Calculated properties

With PBE, we obtain for FeMnNi (Fmm2) (under uniaxial strain of -1% in the [100] direction) a volume of 11.0 Å³ per atom.